{"formula": "Be3N2", "sg": "R3m", "case": "temperature: 300, bands: hse06, carriers: electrons, doping: 19", "xc": "AMSET without the carriers' screening of phonons (r²SCAN's bands fitted to HSE06's, with spin-orbit coupling)", "AMSET electron drift mobility at T = 300 K [cm2/V·s]": 569, "AMSET-calculated n-type mobility at 300 K along the axis with the second-highest mobility [cm2/V·s]": 540, "Fröhlich scattering fraction for electrons in the impurity-free crystal at 300 K [%]": 59, "polar optical phonon scattering rate of electrons in the pure crystal at 300 K [per ps]": 5.5, "μ_e (n = 10¹⁹ cm⁻³, 300 K, AMSET) [cm2/V·s]": 210, "electrical conductivity at an electron concentration of 10¹⁹ cm⁻³ and 300 K (AMSET) [S/cm]": 336}
{"formula": "Ba15O14", "sg": "P-3m1", "xc": "r2SCAN meta-GGA", "bandwidth of hyperbolic dispersion [eV]": 0.00, "CIE 1976 a,b chroma": 5, "lightness L*": 38, "a*": 0.00, "color coordinate b*": -5, "lowest of the three principal plasma energies [eV]": 0.60}
{"formula": "Zn3AsS2", "sg": "Imm2", "xc": "r2SCAN meta-GGA", "E_f [eV per atom]": -0.61}
{"formula": "YBeSi", "sg": "P6_3/mmc", "case": "(11-28) surface plane", "xc": "DFT (PBEsol)", "workfunction [eV]": 3.72}